Calculated properties

1. amorphous ternary oxide containing gallium and zinc in a mole ratio of 2 to 1, O atom (bonded to 2 Ga and 1 Zn at 1.84 to 1.94 Å) (the highest in coupling of 3 such), quenched, defect-free, sample ID 5: HSE06 on r2SCAN geometries (remark: such values missed their lab check; a learned potential made the glass) ¹⁷O NMR quadrupolar coupling parameter C_Q 5.95 MHz
2. (101)-oriented alpha-cristobalite SiO₂ with 4.9 Q3 Si-OH surface sites per nm², band of the bend of OH bonded to Si (mixed with the Si-O stretch of OH bonded to Si; the lower in wavenumber of 2 such; 3 modes per cell) at the reacting site after the step O-H* + Hf(OMe)4 → O-Hf(OMe)3* + MeOH, simulation cell of 1.6 nm²: r2SCAN+rVV10 (remark: not checked against measurements; the product may have lower forms) infrared band strength per cell for out-of-plane polarisation 170 km/mol
3. 3-atom Mn cluster on the bare NiAl(110) surface, most stable of the structures adsorbed flat: r2SCAN+rVV10 minimum Mn–Mn distance within the cluster 2.83 Å, shortest distance to a surface Ni atom 2.46 Å, net Bader charge of the cluster 0.89 e, Hirshfeld net spin population N↑ − N↓ of the cluster 4.4 Bohr magnetons, adhesion energy from a single-point free-cluster reference at the supported geometry (positive if bound) 6.95 eV
4. amorphous ternary oxide containing gallium and zinc in a mole ratio of 1 to 5, Zn atom (bonded to 4 O; 2.63 Å from the defect) at an O vacancy with one H 2.3 Å away (charge -1; as H on metal; the missing O was bonded to 1 Ga and 3 Zn; the metals nearest to the vacant site are Zn at 1.3 Å, Ga at 1.5 Å, Zn at 2.0 Å, Zn at 2.4 Å and Zn at 3.5 Å): r2SCAN meta-GGA (remark: not checked against measurements; a learned potential made the glass; metals trap two of the electrons, and in HSE06 such forms are almost never as stable as charge +1; without the cell's charged background, about 0.2 eV higher per unit of positive charge; with the core hole its sign may differ) Zn 1s XPS binding energy shift (initial-state approximation) referenced to the mean of all Zn sites in the defect-free film 0.06 eV, initial-state ΔBE(Zn 1s) vs. the same atom without the defect 0.21 eV
5. a 6-atom Sn cluster on Si(111), with one CH3 on each top Si atom, lowest form found, unreacted with the surface: DFT (PBEsol) (remark: the same calculation in r2SCAN+rVV10 missed its lab check; may include a change of the surface itself) detachment energy of one atom to an isolated adatom 3.51 eV
6. InAlP₂ in P4̄m2, Ni_Al: r2SCAN meta-GGA Q_Bader(Ni), q = 0 0.47 e, Q_Bader(Ni), q = -1 0.50 e, Q_Bader(Ni), q = -2 0.29 e
7. single H substituting for one O in amorphous Sn–Zn oxide of composition Sn:Zn = 1:2, averaged over sites: HSE06 (relaxed in HSE06) (remark: a learned potential made the glass; not checked against measurements; leaves out levels buried in the valence band, so may be too shallow; some of its traps are shallow in r2SCAN, and may ionise in a larger cell) occupied Kohn-Sham defect level with respect to the conduction band edge, charge -1 -1.09 eV
8. gaseous WOBr, name: bromooxotungsten: binary-encounter-Bethe (BEB) theory on G0W0 levels//ωB97X-D3(BJ) (remark: not checked against measurements) ionization rate constant Kiz for Maxwellian electrons at Te = 2 eV 4.1e-16 m³/s, ionization rate constant Kiz for Maxwellian electrons at Te = 3 eV 3.1e-15 m³/s, ionization rate constant Kiz for Maxwellian electrons at Te = 5 eV 1.9e-14 m³/s, ionization rate constant Kiz for Maxwellian electrons at Te = 10 eV 8.7e-14 m³/s
9. rhombohedral perovskite LaAlO₃, N_O-v_La, most favourable atomic arrangement for each defect charge: HSE06 hybrid DFT (remark: rough, as the host's stress is far from linear; not checked against measurements) change in defect formation energy at -1.5% volumetric strain under hydrostatic deformation, charge state +2, Fermi level at the VBM 119 meV, change in defect formation energy at +1.5% volumetric strain under hydrostatic deformation, charge state +2, Fermi level at the VBM -136 meV, E_form(ε_biax = +2%) − E_form(ε_biax = 0), (001) plane, q = +2, EF = EV -197 meV, strain-induced shift in formation energy for the lowest-energy defect orientation, uniaxial stress along [100], -1% strain, q = +2, EF = E_VBM 165 meV
10. HI adsorbed on Ru(0001) precovered with 2,4-dimethylpentadienyl at 1.3 per nm², 1.59 nm² cell, dmpd: 2,4-dimethylpentadienyl: RPBE//rev-vdW-DF2 (remark: the same calculation in rev-vdW-DF2 missed its lab check on clean surfaces; an adsorbed state may be short-lived) adsorption energy (negative values indicate binding) -0.09 eV
11. HfZrO4 in Pc, C on O's site next to Ga on Hf's site, polar orthorhombic phase, Hf and Zr in alternate (001) planes, charge +1, at a 4-fold site of O, C1 symmetry, local vibrational mode: the 2nd highest of 2, an asymmetric O-C-Zr stretch: RPBE at r2SCAN's lattice (remark: its lab check passed, but had no case like this; may lie within the host's longitudinal optical band) wave number within the harmonic approximation 792 cm^-1
12. pristine Ir(111), band of the symmetric C-H stretch of CH3 bonded to C (one mode per cell) at the reacting site before the step Et* + H* → C2H6 (earlier: C2H6 dissociates at a bond to H), simulation cell of 1.0 nm²: r2SCAN+rVV10 (remark: such values missed their lab check in r2SCAN+rVV10) wave number (harmonic) 2942 cm^-1, Morse-estimated fundamental ν01 2803 cm^-1, harmonic wavenumber after deuteration (H → D) 2114 cm^-1